Computed values

Task: estimate the r2SCAN+D3(BJ) result for Ga₄Se₃S in P3m1 ((0001) in-plane biaxial strain of -4.5%).
Answer: strain component in the direction normal to (0001) 2.315 %

Task: estimate the DFT (PBEsol) result for AuPd₆Mg in P4/mmm ((110) in-plane biaxial strain of +4.5%).
Answer: atomic volume 15.8 Å3/atom

Task: estimate the r2SCAN meta-GGA result for CoPdSi₂ in P4/mmm (remark: doubtful: it includes the strain energy of another functional's geometry).
Answer: E_f -0.20 eV atom⁻¹

Q: What does r2SCAN meta-GGA give for Ga₆P₅As in P3m1?
A: The unit-cell edge length a is 3.867 Å, the c lattice constant is 19.14 Å, the crystal density is 4.343 g/cm^3, the mean NN distance is 2.370 Å, the d_min(Ga–first shell) is 2.364 Å and the longest center-to-vertex distance in the Ga coordination polyhedron is 2.453 Å.